Calculated properties

| compound | symmetry | case | method | remark | result |
|---|---|---|---|---|---|
| WN | P3m1 | neutral interstitial B, under +1% of biaxial strain in the (0001) plane, 36-atom cell, W-rich | GGA-PBE | doubtful: it includes the strain energy of another functional's geometry | energy of formation 3.73 eV |
| Nb4AsP3 | C2 | - | GGA-PBE | - | lattice parameter along the a axis 4.776 Å; lattice parameter b 11.50 Å; lattice parameter c 4.775 Å; lattice angle β of the conventional cell 90.43 ° |
| wurtzite ZnO | P63mc | neutral Cu interstitial, 36-atom cell, Zn-rich | r²SCAN | doubtful: it includes the strain energy of another functional's geometry | energy of formation 3.09 eV |
| ordered In0.5Ga0.5As | Cm | (010) face, 10.4 Å film | GGA-PBEsol | - | ionization energy 4.91 eV |
| ordered Hf0.5Zr0.5GeO4 | I-4 | neutral Ge vacancy (site 2 of 2), 24-atom cell | GGA-PBE | doubtful | maximum atom-resolved spin moment 0.430 Bohr magnetons |
| SmPtSi3 | I4mm | (100) face, 4.3 Å film | GGA-PBE | - | mean density of states in a window of roughly ±0.2 eV centred on EF 1.801 states/eV per atom; spin polarization near the Fermi level 72.61 %; maximum atom-resolved spin moment 5.428 Bohr magnetons |
| InSbSeTe2 | - | free-standing 2D crystal | r2SCAN+D4 | - | electron affinity 4.85 eV |
| PdNiGe2 | Pmc21 | (010) surface, 5.9 Å film | PET-OMat-S (machine-learned potential) | - | E_surf 1.26 J/m² |
| ordered GaP0.8As0.2 | Imm2 | (100) face, 5.9 Å film | GGA-PBE | - | E_surf 0.75 J/m² |
| PtZnO2 | P4/nmm | free-standing 2D crystal, 3 layers | LAK | doubtful: the result may have an error that comes from the set-up or the analysis | effective mass of electrons 0.20 m_0 |
| Hf2Sn3S7Se3 | P3m1 | - | vdW-DF-cx | doubtful: it includes the strain energy of another functional's geometry | formation enthalpy -0.99 eV atom⁻¹ |
| ordered Sn0.5Ge0.5O2 | P2/c | N dopant on an O site (next to 1 Ge and 2 Sn), 1 in 16 | HSE | - | theoretical largest eigenvalue gap in the neighborhood of the Fermi level 3.265 eV; theoretical E_LUMO − E_HOMO 3.265 eV; net μ_spin per cell 1 Bohr magnetons; maximum atom-resolved spin moment 0.666 Bohr magnetons |